Task: estimate the DFT (r2SCAN) result for a neutral Nb vacancy (site 2 of 4) in TiNb15 [Pm-3m] (32-atom cell).
Answer: electronic DOS in a window of about ±0.4 eV centered on the Fermi energy 1.259 states/eV per atom

Task: estimate the MS1 result for a sheet of Hf2PtS3Se3 [Cm] (1 layer) (remark: doubtful: it includes the strain energy of another functional's geometry).
Answer: ΔHf -1.07 eV atom⁻¹

Q: What does DFT-PBEsol give for the (100) face of triclinic Ta2Mo9 [P-1] (slab thickness = 15.5 Å)?
A: The computed energy band gap is 0.00 eV.

Q: What does r2SCAN+D3(BJ) give for Zn2Ga4SeS7 [Pm] (remark: doubtful: the gap is so narrow that the bands may be crossed or inverted)?
A: The computed energy band gap is 0.14 eV.

Q: What does DFT (LDA) give for orthorhombic MnRe3Al2 [Amm2] (remark: doubtful: it includes the strain energy of another functional's geometry)?
A: The formation energy referenced to the I4/mmm phases of Mn2Al and Re2Al is 32.29 meV per atom.

Task: estimate the DFT (r2SCAN) result for In2AlGa2As4Sb [Cm].
Answer: ΔHf -0.40 eV atom⁻¹

Q: What does rev-vdW-DF2 give for a two-dimensional crystal of rhombohedral TeSe2 [R-3m] (3 layers thick)?
A: The IP is 5.65 eV.

Task: estimate the DFT (r2SCAN) result for the (110) face of cubic LaYRuCu [F-43m] (slab thickness = 7.3 Å).
Answer: computed energy band gap 0.00 eV

Q: What does hybrid DFT (HSE06) give for a neutral Al vacancy (V_Al) (site 3 of 4) in orthorhombic ZrCu4Al8 [Immm] (supercell size: 26 atoms, reference: pure elements) (remark: doubtful: it includes the strain energy of another functional's geometry)?
A: The E_f is 0.02 eV.

Task: estimate the DFT-PBEsol result for a neutral Zr vacancy (V_Zr) in tetragonal ordered Zr0.5Ti0.5O2 [I41md] (supercell size: 36 atoms, reference: pure elements).
Answer: E_f 16.48 eV

Q: What does hybrid DFT (HSE06) give for a (110) surface slab of Ca2PdAu (thickness ~10 Å, Mg replacing the outermost Ca atoms) (remark: doubtful)?
A: The electronic DOS in a window of about ±0.2 eV centered on the Fermi energy is 0.347 states/eV per atom.

Q: What does DFT (r2SCAN) give for the (110) face of pyrite-type ZnO2 (slab thickness = 3.4 Å)?
A: The IP is 6.42 eV.

Task: estimate the LDA (VWN) result for I replacing Te (I_Te) (next to 3 Pd) in trigonal HfPdTe4 [P-3m1] (on 1 of 16 sublattice sites).
Answer: electronic DOS in a window of about ±0.4 eV centered on the Fermi energy 0.491 states/eV per atom

Q: What does AM05 give for NbRh3 [Pm-3m]?
A: The electronic DOS in a window of about ±0.4 eV centered on the Fermi energy is 0.633 states/eV per atom.

Task: estimate the r2SCAN+rVV10 result for neutral antisite Pt on the Ni sublattice (Pt_Ni) in monoclinic Y3Pt2Ni [P21/m] (24 atoms/cell).
Answer: electronic DOS in a window of about ±0.4 eV centered on the Fermi energy 0.600 states/eV per atom

Task: estimate the DFT (r2SCAN) result for cubic Ra2LuMoO6 [Fm-3m].
Answer: electronic DOS in a window of about ±0.2 eV centered on the Fermi energy 0.399 states/eV per atom